Simulation summary

## shorted metal-ferroelectric-metal structure of Pca2_1 Hf0.5Zr0.5O2(001) with Ti-terminated TiN(111) as top and bottom electrodes, 8 cation planes thick, ordered alloy, rock-salt TiN strained to the film, abrupt single-domain model, polarization relative to cubic fluorite, 1/6 O removed per outermost cation at the top interface, polarized toward the top interface
r2SCAN+rVV10 results
remark: not checked against measurements; a band edge is near the Fermi level in r2SCAN+rVV10, so carriers may spill into the film; electrons in the film probably pin an interface's barrier; the reference film became distorted at an interface
shift of the top interface's electron barrier from the stoichiometric interface's: -0.09 eV